DFT results

Crystal; Space group; Method; Remark; Result
tetragonal Ge2PbSi; P-4m2; DFT-PBEsol; -; average volume per atom 25.9 Å3/atom
hexagonal zirconium nitride; P6_3/mmc; DFT-PBE; doubtful; avg. Fermi velocity v_F 4.582 10⁵ m/s